{"formula": "ordered In0.5Al1.5O3", "sg": "#8", "case": "in the unit cell of InGa3O6", "xc": "DFT-PBE", "average nearest-neighbor distance [Å]": 1.893, "average distance from the Al site to the atoms in its nearest-neighbour shell [Å]": 1.996}
{"formula": "Br1 P1 Zn2", "sg": "#166", "xc": "DFT-PBE", "cell volume per atom [A^3/atom]": 19.7}
{"formula": "NiO (nickel oxide)", "case": "freestanding sheet", "xc": "DFT-PBEsol", "WF [eV]": 4.96}
{"formula": "ordered InGa0.5Al0.5O3", "sg": "#187", "case": "-1% (0001) biaxial strain", "xc": "DFT-PBE", "calculated minimum direct energy gap [eV]": 2.024}
{"formula": "ordered Ga0.875In0.125As", "sg": "#6", "xc": "DFT-PBEsol", "calculated minimum direct energy gap [eV]": 0.230}
{"formula": "ordered W0.5Mo0.5SSe", "sg": "#187", "case": "+1% (0001) biaxial strain", "xc": "PBE+D3(BJ)", "cell volume per atom [A^3/atom]": 18.8}
{"formula": "BaCaTi2O6", "sg": "Fm-3m", "case": "-0.75% biaxial strain in the (111) plane", "xc": "SevenNet-0 (machine-learned potential)", "ΔE vs. the undeformed cell [meV atom⁻¹]": 1.483, "direction-averaged in-plane stress σip (positive for tension) [GPa]": -2.561}
{"formula": "GaAl2PN4", "sg": "Pmm2", "xc": "PBE+D3(BJ)", "calculated VBM–CBM gap [eV]": 0.00}